First-principles data

Crystal  Case  Functional  Remark  (0/-1) charge transition level above the VBM of 4H-SiC [eV]
a C dangling bond (backed by three Si) near the interface of SiO2 on the polar faces of 4H-SiC (model 4)  0.9 Å into the 4H-SiC from interface 2, the C face, (000-1), of 4H-SiC against SiO2  HISS  one site in one model; the same calculation in HSE06 failed its lab check  1.97